We ran r2SCAN meta-GGA on the complex formed by substitutional S and substitutional S (SC–SC) in diamond (C) (trigonal C_3v center, charge q = +2) and found that its mean distance from S to 3 C neighbours (for the defect's S with the shorter distance to its nearest C) is 1.655 Å, its mean distance from S to 3 C neighbours (for the defect's S with the longer distance to its nearest C) is 1.671 Å and its net spin moment is 0 μB.